{"formula": "monoclinic Li2HgGeTe2S2", "sg": "C2, no. 5", "xc": "PET-OMAD-S+D3(BJ) (machine-learned potential)", "bulk modulus B_0 [GPa]": 36}
{"formula": "triclinic C6H5IN2", "sg": "P-1, no. 2", "xc": "HSE06+D3(BJ)", "remark": "doubtful", "electron effective mass [m0]": 4.00}
{"formula": "rhombohedral AlB4N3P2", "sg": "R3m, no. 160", "xc": "r2SCAN meta-GGA", "lattice constant a [Å]": 2.961, "c [Å]": 36.08, "density ρ [g/cm³]": 3.167, "average distance from each atom to its closest neighbor [Å]": 1.720}
{"formula": "monoclinic Sc2HfZr3Al6", "sg": "C2, no. 5", "xc": "HSE06 hybrid DFT", "calculated bandgap [eV]": 0.00}
{"formula": "rhombohedral Na2InBiI6", "sg": "R3, no. 146", "case": "+1% biaxial strain in the (0001) plane", "xc": "mBEEF", "calculated bandgap [eV]": 1.98}
{"formula": "rhombohedral KAgCl3", "sg": "R-3c, no. 167", "case": "+1.6% biaxial strain in the (0001) plane", "xc": "r2SCAN meta-GGA", "ε_⊥ (normal to the (0001) plane) [%]": -1.942}
{"formula": "delafossite ScCuO2", "sg": "R-3m, no. 166", "case": "+4.5% biaxial strain in the (11-20) plane", "xc": "DFT (PBEsol)", "energy relative to the unstrained structure [meV/atom]": 49.35, "direction-averaged in-plane stress σ_ip (positive for tension) [GPa]": 13.45}
{"formula": "rhombohedral FePdF6", "sg": "R-3, no. 148", "xc": "PBEsol+DMFT", "long-time d-shell moment in the paramagnet (maximum over sites) [μ_B]": 4.776, "maximum short-time (τ = 0) d-shell moment [μ_B]": 4.799}